DFT results

Calculations on a free-standing Hf<sub>0.5</sub>Zr<sub>0.5</sub>O<sub>2</sub> slab (parent phase: tetragonal P42/nmc, orientation: (112), cation layers: 8) (indexing cell 3.6 × 3.6 × 5.2 Å, alternate-plane Hf/Zr order, substitution per face: 3 NH for O per 37 Å²) with r2SCAN+rVV10 (remark: not checked against measurements) yield a mean cation Bader charge in cation layer 1 (counted from the surface, mean of both faces) of 2.53 e, a mean cation Bader charge in cation layer 2 (counted from the surface, mean of both faces) of 2.60 e, a mean cation Bader charge in cation layer 3 (counted from the surface, mean of both faces) of 2.66 e and a mean cation Bader charge in cation layer 4 (counted from the surface, mean of both faces) of 2.68 e.

With r2SCAN+rVV10, we obtain for a free-standing HfO<sub>2</sub> slab (parent phase: polar orthorhombic Pca21, orientation: (111), cation layers: 2) (top and bottom surfaces each with 4 adsorbed H<sub>2</sub>O per 45 Å² cell, polar direction c) (remark: not checked against measurements) a mean cation Bader charge in cation layer 1 (counted from the polarization's positive face) of 2.66 e and a mean cation Bader charge in cation layer 2 (counted from the polarization's positive face) of 2.67 e.

Calculations on a slab model of the monoclinic ZrO<sub>2</sub> (-111) surface (P21/c, free-standing, 5 cation layers) (1 NH<sub>3</sub> adsorbed on each surface per 44 Å² cell) with r2SCAN+rVV10 (remark: not checked against measurements) yield a mean cation Bader charge in cation layer 1 (counted from the surface, mean of both faces) of 2.64 e, a mean cation Bader charge in cation layer 2 (counted from the surface, mean of both faces) of 2.68 e and a mean cation Bader charge in cation layer 3 (counted from the surface, mean of both faces) of 2.68 e.

Calculations on a free-standing rutile (P42/mnm) TiO<sub>2</sub>(110) slab with 4 cation layers (2×1 supercell, 2 × (NH substituted for O) per 38 Å² cell on each surface) with r2SCAN+rVV10 (remark: not checked against measurements) yield a mean cation Bader charge in cation layer 1 (counted from the surface, mean of both faces) of 2.28 e and a mean cation Bader charge in cation layer 2 (counted from the surface, mean of both faces) of 2.34 e.

With r2SCAN+rVV10, we obtain for a cubic MgO (110) slab model (rock salt, Fm-3m, 10 cation layers, no substrate) (2×2 in-plane cell, uptake of 3 H<sub>2</sub>O per face per 50 Å²) (remark: not checked against measurements; sensitive to the arrangement of H) a mean cation Bader charge in cation layer 1 (counted from the face with the higher vacuum level) of 1.67 e, a mean cation Bader charge in cation layer 2 (counted from the face with the higher vacuum level) of 1.67 e, a mean cation Bader charge in cation layer 3 (counted from the face with the higher vacuum level) of 1.67 e, a mean cation Bader charge in cation layer 4 (counted from the face with the higher vacuum level) of 1.67 e, a mean cation Bader charge in cation layer 5 (counted from the face with the higher vacuum level) of 1.67 e and a mean cation Bader charge in cation layer 6 (counted from the face with the higher vacuum level) of 1.67 e.

Calculations on a free-standing rutile (P42/mnm) SnO<sub>2</sub>(001) slab with 3 cation layers (clean slab) with r2SCAN+rVV10 (remark: not checked against measurements) yield a mean cation Bader charge in cation layer 1 (counted from the surface, mean of both faces) of 2.31 e and a mean cation Bader charge in cation layer 2 (counted from the surface, mean of both faces) of 2.55 e.

Calculations on a free-standing (001) film of 9 cation layers cut from rutile (P42/mnm) GeO2 (bare) with r2SCAN+rVV10 (remark: not checked against measurements) yield a mean cation Bader charge in cation layer 1 (counted from the surface, mean of both faces) of 2.38 e, a mean cation Bader charge in cation layer 2 (counted from the surface, mean of both faces) of 2.53 e, a mean cation Bader charge in cation layer 3 (counted from the surface, mean of both faces) of 2.58 e, a mean cation Bader charge in cation layer 4 (counted from the surface, mean of both faces) of 2.58 e and a mean cation Bader charge in cation layer 5 (counted from the surface, mean of both faces) of 2.59 e.

With r2SCAN+rVV10, we obtain for C2/m β-Ga<sub>2</sub>O<sub>3</sub> as a free-standing (001) film of 3 cation layers (bare slab, Miller indices for a 12.2 × 3.0 × 5.8 Å cell) (remark: not checked against measurements; it may have no barrier to the lower form; only metastable) a mean cation Bader charge in cation layer 1 (counted from the face with the higher vacuum level) of 1.90 e, a mean cation Bader charge in cation layer 2 (counted from the face with the higher vacuum level) of 1.94 e and a mean cation Bader charge in cation layer 3 (counted from the face with the higher vacuum level) of 1.89 e.

With r2SCAN+rVV10, we obtain for an isolated Al<sub>2</sub>O<sub>3</sub>(100) slab of 6 cation layers built from the θ phase (C2/m) (2×1 slab with H<sub>2</sub>O adsorbed on both sides, 2 per 33 Å² on each, indexed to a 11.8 × 2.9 × 5.6 Å cell) (remark: not checked against measurements) a mean cation Bader charge in cation layer 1 (counted from the surface, mean of both faces) of 2.50 e, a mean cation Bader charge in cation layer 2 (counted from the surface, mean of both faces) of 2.50 e and a mean cation Bader charge in cation layer 3 (counted from the surface, mean of both faces) of 2.51 e.